Simulation summary

formula & symmetry & case & functional & remark & result & expt. \\
\hline
MoSnTe$_{6}$Ti & Cm & - & rev-vdW-DF2 & - & volume per atom 27 Å³/atom & - \\
GeHfO$_{4}$ & Cmmm & - & rSCAN & doubtful: it includes the strain energy of another functional's geometry & enthalpy of formation -2.8 eV/atom & - \\
CsCl-type AgLi & Pm$\bar{3}$m & - & DFT (PBE) & - & DOS within ~0.2 eV of E$_{F}$ 0.299 states/eV per atom; mean Fermi speed 9.947 10⁵ m/s; G$_{H}$ 13.88 GPa; isotropic Young's modulus in the Voigt–Reuss–Hill (VRH) scheme 37.62 GPa; C$_{11}$ 48.47 GPa; C$_{12}$ 40.90 GPa & - \\
HfS$_{2}$Se$_{2}$Sn & P3m1 & (0001) plane strained biaxially by -3% & r2SCAN+rVV10 & - & total energy per atom referenced to zero strain 23.52 meV/atom; mean in-plane normal stress in the tension-positive convention -5.384 GPa & - \\
GaO$_{3}$Sc & R3c & - & PBE0 & - & theoretical minimum direct band gap 6.034 eV & - \\
β-O$_{7}$Si$_{2}$Y$_{2}$ & C2/m & (100)-plane biaxial strain: -3%, cell clamped out of plane & DFT (PBEsol) & - & theoretical minimum direct band gap 4.918 eV & - \\
AuGe$_{2}$ & Fm$\bar{3}$m & - & LAK & - & DOS within ~0.2 eV of E$_{F}$ 0.487 states/eV per atom; mean Fermi speed 9.408 10⁵ m/s & - \\
Co$_{3}$Nb$_{2}$Ta & P4/mmm & in the ferromagnetic phase & DFT-LDA & doubtful: it includes the strain energy of another functional's geometry & enthalpy of formation 0.0 eV/atom & - \\
wurtzite AsIn & - & - & DFT (PBEsol) & - & average nearest-neighbour interatomic distance 2.635 Å; lattice parameter a 4.298 Å; cell length c 7.063 Å; mean distance between the indium site and the 4 closest atoms 2.637 Å & a = 4.274 Å (wurtzite) \\
CdMgO$_{4}$Sn$_{2}$ & Amm2 & - & HSE06 hybrid DFT & - & theoretical energy band gap 0.7 eV & - \\
PtS$_{4}$Sn & P$\bar{3}$m1 & (0001)-plane biaxial strain: +2%, cell clamped out of plane & PBE+D3(BJ) & - & m$_{e}$* 0.42 mₑ & - \\
Ge$_{3}$Si$_{3}$VW$_{2}$ & Cm & (001) plane strained biaxially by -3% & SCAN & - & DOS within ~0.2 eV of E$_{F}$ 0.298 states/eV per atom & - \\